When Ti5Mn4 (P-31m) is calculated with r2SCAN, the volume is 15.0 Å³ per atom.
We ran r2SCAN on Nb7B2 (Pmmn) and found that its density is 8.23 g/cm³, its energy above competing phases is 26 meV/atom, its cohesive energy is 6.75 eV/atom and its states at Fermi level is 0.86 per eV per atom.
We ran r2SCAN+rVV10 on Ge₂Se₅ (P2₁/c) and found that its net moment is 0.00 μB per atom.
We ran r2SCAN+rVV10 on NiTiTe2 (P-3m1) and found that its bulk modulus is 60 GPa.
When AlTiS₃ (Cm) is calculated with r2SCAN+rVV10, the energy of formation is -1.42 eV per atom.
When Cs₂SrHgBi₂ (Pmc2₁) is calculated with r2SCAN, the energy of formation is -0.64 eV per atom.
When La₂VTe₄ (Pnma) is calculated with r2SCAN+rVV10, the net moment is 0.00 μB per atom.
We ran HSE06 on ordered Cs₀.₈₇₅Li₀.₁₂₅Ge (Pa-3) and found that its calculated band gap is 1.71 eV.